O interstitial at the asymmetric Σ17 (1 -5 5)/(-7 -1 1) grain boundary in bcc Mo (misorientation 61.9°), number 57 of 60 candidate sites, most stable first, ranked by a machine-learned force field, solute areal density 0.71 nm⁻² | r2SCAN meta-GGA (remark: not checked against measurements) | segregation energy from its most stable site in bulk Mo (negative if bound): -0.53 eV
gaseous InMe2(NMe3)⁺, singlet, cation of: dimethyl(trimethylamine)indium | ωB97X-D3(BJ) | zero-point energy: 5.341 eV
gas-phase dissociative ionization e⁻ + In(allyl)3 → In(allyl)2⁺ + allyl + 2 e⁻ | B2GP-PLYP-D3(BJ)//ωB97X-D3(BJ) (remark: not checked against measurements) | thermochemical threshold energy at 0 K: 7.87 eV
amorphous In-Ga-O with In:Ga = 1:1, H atom (neighbours In at 1.78 Å (which has 5 O), Ga at 2.05 Å (4 O), In at 2.30 Å (4 O); nearest O at 2.34 and 2.40 Å) at interstitial H (charge -1; as H on metal; nearest metals In at 1.8 Å, Ga at 2.1 Å, In at 2.3 Å, Ga at 3.3 Å and In at 3.4 Å) | HSE06 on r²SCAN geometries (remark: such values missed their lab check, which had only other elements; a learned potential made the glass; usually not the lowest form at this charge) | quadrupole coupling C_Q of ²H: 0.059 MHz | field-gradient asymmetry η: 0.38
SiF4 on Si(100)-(2×1) bearing a NH2–H pair on every dimer in the same-side (non-alternating) arrangement along the row, coverage 0.85 × 10¹⁴ cm⁻², molecular state | HSE06-D3//r²SCAN+rVV10 (remark: not checked against measurements) | adsorption energy (negative if bound): -0.65 eV
fluorine-passivated β-Ga2O3(010) with 11.6 fluorine atoms per nm², reaction GaI3* → Ga vacancy + GaI3(g) at a top Ga atom (originally bonded to 3 F and 2 O), cell area 1.37 nm² | rev-vdW-DF2//r²SCAN+rVV10 (remark: not checked against measurements; a state may be metastable; the surface is metastable, as it has a lower form) | desorption energy of the etch product: 3.05 eV
SiMe2(NMe2)2 adsorbed on 4H-SiC(0001), with one OH on each top Si atom, coverage 1.02 × 10¹⁴ cm⁻², molecular state | ωB97M-V//r²SCAN+rVV10 (remark: not checked against measurements; an idealized termination) | adsorption energy (negative if bound): -0.66 eV
TaBr4(ads) → TaBr3(ads) + Br(ads) on Al-terminated Al3Ta(110) | harmonic transition-state theory on optB88-vdW//rev-vdW-DF2 (remark: the same calculation in rev-vdW-DF2 missed its lab check on barriers) | log10 of the forward rate constant in s⁻¹ (200 °C): 9.3 | log10 of the forward rate constant in s⁻¹ (300 °C): 9.9 | log10 of the forward rate constant in s⁻¹ (400 °C): 10.4 | log10 of the backward rate constant in s⁻¹ (300 °C, per site at unit coverages): 8.1